* ordered Ge1.5Si1.5C (P3m1), neutral Si(Ge) defect (next to 1 Ge and 3 Si), 32-atom cell, from the pure elements: DFT (r2SCAN) formation energy -0.23 eV
* Si2CGe (R3m), neutral v(Ge) defect, 28-atom cell, from the pure elements: DFT (LDA) (remark: doubtful) formation energy -2.14 eV
* ordered Hf0.5Ti0.5W2 (F-43m), neutral W(Hf) defect, 24-atom cell, from the pure elements: PET-OMat-S (machine-learned potential) formation energy 1.54 eV
* ThCr2Si2 (I4/mmm), neutral H interstitial, 25-atom cell, from the pure elements: DFT-PBEsol formation energy 0.07 eV